Simulation summary

Q: What does BLYP give for the (100) surface of Sc3Pd2 (P4/mbm) (10.9 Å film)?
A: The electronic density of states near the Fermi level (within about 0.2 eV) is 1.200 states/eV per atom.

Task: estimate the r2SCAN+SOC result for the (001) surface plane of orthorhombic MgLa2 (Cmcm, #63) (11.4 Å thick film) (remark: doubtful: the cells may differ in a second way, such as a distortion that only some of them made, so their differences needn't come from the stated change).
Answer: electronic density of states near the Fermi level (within about 0.2 eV) 1.127 states/eV per atom

Q: What does DFT-r2SCAN give for a neutral As vacancy (site 2 of 3) in Ga5AlP3As3 (P3m1) (36-atom cell) (remark: doubtful)?
A: The net μ_spin per cell is 1 μB and the maximum spin magnetic moment on a single atom is 0.119 μB.

Task: estimate the HISS result for monoclinic ScSbO4 (P21/c, #14).
Answer: computed minimum direct band gap 5.191 eV

Q: What does DFT-PBEsol give for Ta6W5Al (Immm)?
A: The E_f is -0.10 eV/atom.

Task: estimate the DFT-HSE06 result for the neutral nitrogen interstitial in rhombohedral Nb2Ti3C5 (R-3m, #166) (vs. pure elements, 40 atoms/cell) (remark: doubtful: it includes the strain energy of another functional's geometry).
Answer: ΔE_f 3.66 eV

Task: estimate the DFT (LDA) result for the (10-11) surface plane of trigonal BaBi2O6 (P-31m, #162) (3.7 Å thick film).
Answer: γ_surf 0.84 J m-2

Q: What does DFT-r2SCAN give for trigonal TaTi2C3 (P-3m1, #164)?
A: The electronic density of states near the Fermi level (within about 0.4 eV) is 0.241 states/eV per atom.

Task: estimate the DFT-r2SCAN result for the neutral boron interstitial in rhombohedral Zr4NbCN4 (R-3m, #166) (30-atom supercell).
Answer: electronic density of states near the Fermi level (within about 0.4 eV) 0.302 states/eV per atom

Q: What does PET-OMat-S+D3(BJ) (machine-learned potential) give for orthorhombic Cu2SiS3 (Imm2, #44)?
A: The compression modulus is 92 GPa.

Q: What does TASK give for monoclinic Zn2SiGeP4 (Pm, #6)?
A: The electronic density of states near the Fermi level (within about 0.4 eV) is 0.069 states/eV per atom.

Task: estimate the DFT-HSE06 result for indium on the cadmium site (site 3 of 3) in trigonal ordered Cd0.5Hg0.5Te (P3m1, #156) (substitution level 1/9) (remark: doubtful: it includes the strain energy of another functional's geometry).
Answer: substitutional energy 1.03 eV